Calculated properties

[r2SCAN+rVV10] monoclinic O3PbTe (space group P21/m) (remark: without LO-TO splitting): highest optical phonon frequency at Γ = 729 1/cm